We ran r²SCAN on SnSi3 (space group R-3m) (on the lattice of GeSi3) and found that its density of states within about 0.2 eV of the Fermi level is 0.398 states/eV per atom and its mean Fermi velocity is 9.813 10⁵ m/s.
We ran LDA on Co5PtNi4 (space group P3m1) and found that its density of states within about 0.2 eV of the Fermi level is 1.040 states/eV per atom, its spin polarisation near the Fermi level is -68.17 % and its largest spin moment on one atom is 1.797 μB.
When ordered Ni2In0.5Ga0.5 (space group P-6m2) is calculated with MS2 (remark: doubtful), the density of states within about 0.2 eV of the Fermi level is 0.509 states/eV per atom.
We ran GGA-PBEsol on GeSi2C2Sn (space group P3m1) (+3.6% biaxial strain in the (0001) plane, other dimensions held) and found that its density of states within about 0.2 eV of the Fermi level is 0.114 states/eV per atom, its energy relative to the unstrained cell is 31.41 meV/atom and its mean in-plane stress, positive in tension is 8.397 GPa.
We ran GGA-PBEsol on FeCo3 (space group Cmmm) (+2.25% uniaxial deformation along [001]) and found that its density of states within about 0.2 eV of the Fermi level is 1.077 states/eV per atom, its mean Fermi velocity is 2.917 10⁵ m/s, its spin polarisation near the Fermi level is -61.12 %, its largest spin moment on one atom is 2.467 μB, its energy relative to the unstrained cell is 3.945 meV/atom and its uniaxial stress, positive in tension is 5.165 GPa.
When Mo4O5 (space group I4/m) is calculated with LDA (remark: doubtful: the cell's symmetry or starting geometry may have kept it from a lower structure), the density of states within about 0.2 eV of the Fermi level is 0.677 states/eV per atom.
When PdAuSn6Bi2 (space group P2) (under biaxial strain of +1.2% in the (100) plane) is calculated with rev-vdW-DF2 (remark: doubtful), the density of states within about 0.2 eV of the Fermi level is 0.376 states/eV per atom.
When WPb2 (space group P6222) is calculated with r²SCAN, the density of states within about 0.2 eV of the Fermi level is 0.521 states/eV per atom.
We ran LAK on HfTa2NbC4 (space group R3m) (keeping the HfTa2VC4 lattice) and found that its density of states within about 0.2 eV of the Fermi level is 0.259 states/eV per atom.
When WMoN3F3 (space group Cm) (under biaxial strain of -2.4% in the (100) plane) is calculated with PW91, the density of states within about 0.2 eV of the Fermi level is 0.393 states/eV per atom.
We ran GGA-PBE on Co3Cu3Cd2N2 (space group P-4m2) and found that its density of states within about 0.2 eV of the Fermi level is 0.463 states/eV per atom, its spin polarisation near the Fermi level is -42.66 % and its largest spin moment on one atom is 1.000 μB.
When Mo3ZnN (space group Pm-3m) is calculated with WC, the density of states within about 0.2 eV of the Fermi level is 0.683 states/eV per atom.
We ran GGA-PBEsol on W7Ta (space group P-4m2) (remark: doubtful) and found that its density of states within about 0.2 eV of the Fermi level is 0.440 states/eV per atom.
We ran r²SCAN on AlTiGeN (space group P-6m2) (pressurized to 1.5 GPa) (remark: doubtful) and found that its density of states within about 0.2 eV of the Fermi level is 0.295 states/eV per atom.
We ran GGA-PBEsol on ZrTi2Nb2N5 (space group R3m) (-2.4% uniaxial strain along [0001]) (remark: doubtful: the k-mesh, or the interpolation on it, may be too coarse) and found that its density of states within about 0.2 eV of the Fermi level is 0.420 states/eV per atom.
We ran GGA-PBE on Hf2AuCuSi4 (space group P-4m2) (+1.6% biaxial strain in the (110) plane) and found that its density of states within about 0.2 eV of the Fermi level is 0.393 states/eV per atom.
We ran GGA-PBEsol on ScPtNiSi2 (space group I4mm) (keeping the LaPtNiSi2 lattice) and found that its density of states within about 0.2 eV of the Fermi level is 0.506 states/eV per atom.
We ran revTPSS on NaCl-type YSb and found that its density of states within about 0.2 eV of the Fermi level is 0.145 states/eV per atom, its shear modulus (Hill average) is 37.58 GPa, its Young's modulus (Hill average) is 93.90 GPa, its elastic constant C11 is 159.0 GPa, its elastic constant C12 is 14.12 GPa and its elastic constant C44 is 23.44 GPa.
When NbRu (space group P4/mmm) is calculated with LDA, the density of states within about 0.2 eV of the Fermi level is 1.166 states/eV per atom and the mean Fermi velocity is 4.563 10⁵ m/s.
When Ta2NbMoC2 (space group P3m1) is calculated with r²SCAN, the density of states within about 0.2 eV of the Fermi level is 0.328 states/eV per atom.
We ran r²SCAN on LaHg2 (space group P6/mmm) (-2% biaxial strain in the (0001) plane) and found that its density of states within about 0.2 eV of the Fermi level is 0.743 states/eV per atom, its mean Fermi velocity is 4.741 10⁵ m/s and its mean in-plane stress, positive in tension is -2.459 GPa.
We ran r2SCAN+rVV10 on In3AsSb2 (space group I4/mmm) (remark: doubtful: the k-mesh, or the interpolation on it, may be too coarse) and found that its density of states within about 0.2 eV of the Fermi level is 0.561 states/eV per atom.
We ran PW91 on CoPdPt2Ge2Si2 (space group I4mm) (+1% biaxial strain in the (001) plane) and found that its density of states within about 0.2 eV of the Fermi level is 0.216 states/eV per atom.
We ran GGA-PBEsol on MoRu (space group P-6m2) (+2% uniaxial deformation along [11-20]) and found that its density of states within about 0.2 eV of the Fermi level is 0.932 states/eV per atom, its mean Fermi velocity is 4.909 10⁵ m/s, its energy relative to the unstrained cell is 4.929 meV/atom and its uniaxial stress, positive in tension is 5.334 GPa.
We ran AM05 on AgInSn2 (space group C2/m) and found that its density of states within about 0.2 eV of the Fermi level is 0.408 states/eV per atom and its mean Fermi velocity is 10.94 10⁵ m/s.
When HfWO4 (space group P4/mmm) (-1.5% uniaxial deformation along [001]) is calculated with revPBE, the density of states within about 0.2 eV of the Fermi level is 0.603 states/eV per atom.
We ran PBE+D3 on Ga2PBi (space group R3m) (-3% uniaxial deformation along [0001]) and found that its density of states within about 0.2 eV of the Fermi level is 0.135 states/eV per atom.
We ran GGA-PBE on TaReMo2P4 (space group Pmm2) (+1% biaxial strain in the (001) plane) and found that its density of states within about 0.2 eV of the Fermi level is 0.403 states/eV per atom, its energy relative to the unstrained cell is 3.745 meV/atom and its mean in-plane stress, positive in tension is 3.988 GPa.
When SbTaP2I2 (space group P-6m2) (on the lattice of SbTaAs2I2) is calculated with rev-vdW-DF2, the density of states within about 0.2 eV of the Fermi level is 0.518 states/eV per atom.
We ran GGA-PBE on Sr2PtPd3As4 (space group Cm) and found that its density of states within about 0.2 eV of the Fermi level is 0.439 states/eV per atom.
We ran LDA on FeNi2Sn3 (space group Cmmm) and found that its density of states within about 0.2 eV of the Fermi level is 0.613 states/eV per atom.
We ran r²SCAN on Ge2Si3C3Sn2 (space group R3m) and found that its density of states within about 0.2 eV of the Fermi level is 0.093 states/eV per atom.